Q: What does harmonic transition-state theory on RPBE//rev-vdW-DF2 give for the decomposition of adsorbed SiClOCH(CH2N(CH3)2)(CH3) to adsorbed dmap and SiCl on silicon-terminated NiSi2(111) (dmap: 1-dimethylamino-2-propoxide)?
A: The log10 k_fwd (s⁻¹) at 200 °C is 11.4, the log10 k_fwd (s⁻¹) at 300 °C is 11.7, the log10 k_fwd (s⁻¹) at 400 °C is 11.9 and the log10 of the site-normalized backward rate constant in s⁻¹ at unit coverages, 300 °C is 7.3.

Task: estimate the harmonic transition-state theory on rev-vdW-DF2 result for the reaction MoHO2Cl* → MoO2Cl* + H* on Mo(110) (remark: this method missed its lab check on barriers; the barrier may be too low, as DFT didn't follow the whole path).
Answer: log10 k_fwd (s⁻¹) at 200 °C 8.4, log10 k_fwd (s⁻¹) at 300 °C 9.1, log10 k_fwd (s⁻¹) at 400 °C 9.7 and log10 of the site-normalized backward rate constant in s⁻¹ at unit coverages, 300 °C 7.5

Task: estimate the harmonic transition-state theory on RPBE//rev-vdW-DF2 result for the reaction C2H2* → 2 CH* on Si-terminated hexagonal MoSi2(10-11) (remark: a much lower path may exist).
Answer: log10 k_fwd (s⁻¹) at 200 °C -3.5, log10 k_fwd (s⁻¹) at 300 °C -0.5, log10 k_fwd (s⁻¹) at 400 °C 1.6, log10 of the site-normalized backward rate constant in s⁻¹ at unit coverages, 300 °C 0.9 and reactive sticking coefficient at 300 °C (log10) -0.6

Task: estimate the harmonic transition-state theory on r²SCAN+rVV10//rev-vdW-DF2 result for the elementary step Ni(CH2CHCH2)2* + * → Ni(CH2CHCH2)* + CH2CHCH2* on Ni(111) (remark: the same calculation in rev-vdW-DF2 missed its lab check on barriers; close to its periodic image, so may depend on the cell's size; it probably has a faster way to split; DFT didn't follow the whole path).
Answer: log10 k_fwd (s⁻¹) at 200 °C 9.1, log10 k_fwd (s⁻¹) at 300 °C 9.8, log10 k_fwd (s⁻¹) at 400 °C 10.3, log10 of the site-normalized backward rate constant in s⁻¹ at unit coverages, 300 °C 7.7 and reactive sticking coefficient at 300 °C (log10) 0.0